Simulation summary

DFT-r2SCAN predicts that barium cobalt phosphide (BaCoP) [Cmce] has a shortest Co–P distance of 2.17 angstrom and a shortest Ba–P distance of 3.29 angstrom.

r²SCAN+rVV10 gives potassium calcium neptunium selenide (K2CaNpSe4) [P2/m] a shortest Np–Se distance of 2.80 angstrom, a shortest Ca–Se distance of 2.95 angstrom and a shortest K–Se distance of 3.23 angstrom.

DFT-r2SCAN gives BaCeO3 (barium cerate) [Pm-3m] a shortest Ce–O distance of 2.22 angstrom and a shortest Ba–O distance of 3.14 angstrom.

DFT-r2SCAN gives Gd2CN3Br [Cmmm] a shortest C–N distance of 1.23 angstrom, a shortest Gd–N distance of 2.23 angstrom and a shortest Gd–Br distance of 3.17 angstrom.

r²SCAN+rVV10 predicts that Tl3LaPu2S6 [C2/m] has a shortest Pu–S distance of 2.80 angstrom, a shortest La–S distance of 2.88 angstrom and a shortest Tl–S distance of 3.20 angstrom.

r²SCAN+rVV10 predicts that cesium gold chloride (Cs6AuCl5) [C2/m] has a shortest Cs–Cl distance of 3.42 angstrom and a shortest Cs–Au distance of 3.54 angstrom.

DFT-r2SCAN predicts that gadolinium platinum arsenide (GdPtAs) [P63/mmc] has a shortest Pt–As distance of 2.49 angstrom, a shortest Gd–Pt distance of 3.07 angstrom and a shortest Gd–As distance of 3.08 angstrom.

DFT-r2SCAN gives intermetallic Sr2LaAg6 [P6/mmm] an Ag–Ag nearest-neighbor distance of 2.75 angstrom, a shortest La–Ag distance of 3.38 angstrom and a shortest Sr–Ag distance of 3.39 angstrom.

DFT-r2SCAN gives intermetallic FeRh3Pt2 [P4/mmm] a shortest Fe–Rh distance of 2.57 angstrom and a shortest Rh–Pt distance of 2.74 angstrom.

DFT-r2SCAN predicts that Co3Ir5 [Cmmm] has a shortest Co–Ir distance of 2.59 angstrom and an Ir–Ir nearest-neighbor distance of 2.64 angstrom.

DFT-r2SCAN gives Ba5LaPt4 [C2/m] a shortest La–Pt distance of 3.04 angstrom and a shortest Ba–Pt distance of 3.06 angstrom.

DFT-r2SCAN gives barium iridium silicide (Ba3Ir4Si16) [I4/mmm] a shortest Ir–Si distance of 2.40 angstrom, a Si–Si nearest-neighbor distance of 2.44 angstrom and a shortest Ba–Si distance of 3.34 angstrom.

DFT-r2SCAN gives vanadium nickel antimonide (VNi12Sb3) [P4/mmm] a Ni–Ni nearest-neighbor distance of 2.46 angstrom, a shortest V–Ni distance of 2.46 angstrom and a shortest Ni–Sb distance of 2.59 angstrom.

r²SCAN+rVV10 gives terbium iridium iodide (Tb6IrI10) [P-1] a shortest Tb–Ir distance of 2.63 angstrom and a shortest Tb–I distance of 3.03 angstrom.

r²SCAN+rVV10 predicts that aluminum chloride (AlCl5) [Cm] has a Cl–Cl nearest-neighbor distance of 2.00 angstrom and a shortest Al–Cl distance of 2.12 angstrom.

r²SCAN+U gives PuCs2Br4F2 [P-1] a shortest Pu–F distance of 2.10 angstrom, a shortest Pu–Br distance of 2.80 angstrom and a shortest Cs–F distance of 3.10 angstrom.

r²SCAN+rVV10 gives C13H13ClFNO6 [P21] a shortest C–H distance of 1.08 angstrom, a shortest C–O distance of 1.21 angstrom, a shortest O–N distance of 1.22 angstrom, a shortest C–F distance of 1.38 angstrom, a C–C nearest-neighbor distance of 1.39 angstrom and a shortest C–Cl distance of 1.74 angstrom.

DFT-r2SCAN gives intermetallic CaLaMgZn [F-43m] a shortest Ca–Mg distance of 3.32 angstrom, a shortest Ca–Zn distance of 3.32 angstrom and a shortest La–Mg distance of 3.32 angstrom.

DFT-r2SCAN predicts that Rb2NaCoC6N6 [P21/c] has a shortest C–N distance of 1.16 angstrom, a shortest Co–C distance of 1.87 angstrom, a shortest Na–N distance of 2.47 angstrom and a shortest Rb–N distance of 3.03 angstrom.

DFT-r2SCAN predicts that BaSeO4 (barium selenate) [I41/a] has a shortest Se–O distance of 1.65 angstrom and a shortest Ba–O distance of 2.77 angstrom.

DFT-r2SCAN predicts that sodium thallium silver fluoride (NaTl2AgF6) [R3] has a shortest Tl–F distance of 2.16 angstrom, a shortest Na–F distance of 2.28 angstrom and a shortest Ag–F distance of 2.39 angstrom.

r²SCAN+rVV10 gives cesium mercury oxide (Cs2HgO2) [I4/mmm] a shortest Hg–O distance of 1.96 angstrom and a shortest Cs–O distance of 2.90 angstrom.

DFT-r2SCAN predicts that intermetallic TiNiPtGa [F-43m] has a shortest Ni–Ga distance of 2.62 angstrom, a shortest Ti–Ni distance of 2.62 angstrom and a shortest Ti–Pt distance of 2.62 angstrom.

r²SCAN+rVV10 gives barium indium antimonide (Ba2InSb2) [Cmc21] a shortest In–Sb distance of 2.94 angstrom and a shortest Ba–Sb distance of 3.48 angstrom.

DFT-r2SCAN gives Pd2TeSe2 [P21/m] a Se–Se nearest-neighbor distance of 2.50 angstrom, a shortest Pd–Se distance of 2.54 angstrom and a shortest Pd–Te distance of 2.66 angstrom.

DFT-r2SCAN predicts that intermetallic Ca3Mg2Rh [C2/c] has a shortest Ca–Rh distance of 2.73 angstrom and a shortest Mg–Rh distance of 2.79 angstrom.

r²SCAN+rVV10 predicts that Ba4Se3Cl [I4/mmm] has a shortest Ba–Se distance of 3.22 angstrom and a shortest Ba–Cl distance of 3.26 angstrom.

r²SCAN+rVV10 predicts that In2ZrBr4Cl2 [C2/m] has a shortest Zr–Cl distance of 2.45 angstrom, a shortest Zr–Br distance of 2.64 angstrom and a shortest In–Cl distance of 3.24 angstrom.

DFT-r2SCAN gives scandium copper oxide (Sc6Cu2O) [P21/c] a shortest Sc–O distance of 2.22 angstrom and a shortest Sc–Cu distance of 2.53 angstrom.

r²SCAN+rVV10 predicts that thallium cadmium plutonium telluride (TlCdPuTe3) [Cmcm] has a shortest Cd–Te distance of 2.80 angstrom, a shortest Pu–Te distance of 3.15 angstrom and a shortest Tl–Te distance of 3.50 angstrom.

DFT-r2SCAN gives intermetallic BaMg2Au2Ga2 [R-3m] a shortest Au–Ga distance of 2.61 angstrom, a shortest Mg–Au distance of 2.81 angstrom and a shortest Ba–Ga distance of 3.54 angstrom.

DFT-r2SCAN predicts that scandium iron boride (ScFe4B4) [P21/m] has a B–B nearest-neighbor distance of 1.70 angstrom, a shortest Fe–B distance of 1.94 angstrom and a shortest Sc–B distance of 2.57 angstrom.